First-principles data

| compound | case | theory | remark | Ea(from adsorbed state, 250 °C) in the Arrhenius rate law [eV] | decadic logarithm of the rate coefficient in s⁻¹ for reaction out of the adsorbed state at 250 °C | log10(k_−1/s⁻¹) for the reverse step at 250 °C | log10 of the reaction probability at 250 °C |
|---|---|---|---|---|---|---|---|
| amorphous SiO2 with 4.1×10¹⁴ OH/cm² | reaction [C2H3O2]* + Ti(NMe2)4 → NMe2* + [C2H3O2]Ti(NMe2)3 (Ti(NMe2)4 = tetrakis(dimethylamido)titanium) at a full inhibitor layer of acetic acid (bound by AcOH + OH* → C2H3O2* + H2O; 3.4 per nm²), 1.45 nm² surface unit cell, gas-phase pressure of 10 Pa | transition-state theory on rev-vdW-DF2//r2SCAN+rVV10 | not checked against measurements; from a constrained structure, not a true saddle; one patch of a glass that a learned potential made; the slab has a lower form; with estimated vibrations | 0.80 | 0.6 | 10.9 | -13.4 |